Task: estimate the DFT-PBE result for the (11-20) CuCaP surface in P6₃/mmc (film thickness 4.0 Å).
Answer: surface formation energy 1.0 J m⁻²

Q: What does MEAM (force field) give for the (110) NiCo surface in P4/mmm (film thickness 6.9 Å)?
A: The surface formation energy is 2.0 J m⁻².

Q: What does DFT-PBEsol give for the (110) surface of GdC2 in I4/mmm (13.0 Å film) (remark: not the ground state)?
A: The surface formation energy is 0.7 J m⁻².

Q: What does DFT-PBEsol give for the (001) rock salt RbF surface (film thickness 8.6 Å) (remark: doubtful: it includes the strain energy of another functional's geometry)?
A: The surface formation energy is 0.2 J m⁻².